First-principles data

formula; symmetry; system; functional; remark; result
bare W(110); -; full inhibitor layer of trimethoxy(propyl)silane (bound by Si(nPr)(OMe)3 → SiC5H13O2* + CH2O* + ½ H2), 1.48 nm² cell, 2.0 molecules per nm²; r²SCAN+rVV10; -; electron work function 2.89 eV
ZrN; Fm-3m; free-standing 0.81 nm diameter [110] nanowire, 14 atoms per repeat, as Zr7N7; r²SCAN; "this method missed its lab check on elements' work functions; magnetic here, unlike the bulk, perhaps spuriously"; Φ 3.52 eV